{"formula": "GaAuLa6", "sg": "C2/m, no. 12", "case": "Zn_Ga center, 1 in 4", "xc": "DFT-HSE06", "remark": "doubtful: the cells may differ in a second way, such as a distortion that only some of them made, so their differences needn't come from the stated change", "energy of substitution [eV]": 0.49}
{"formula": "dicalcium cuprate (Ca2CuO3)", "sg": "Immm, no. 71", "case": "Mg_Cu center, 1 in 5", "xc": "SOGGA", "remark": "doubtful: it includes the strain energy of another functional's geometry", "energy of substitution [eV]": -2.51}
{"formula": "D022 InPd3", "case": "Au_In center, 1 in 8", "xc": "DFT-PBEsol", "remark": "doubtful", "energy of substitution [eV]": 1.63}
{"formula": "YSeO3F", "sg": "P21/c, no. 14", "case": "H_O center (3-fold site), 1 in 12", "xc": "DFT-HSE06", "energy of substitution [eV]": 4.39}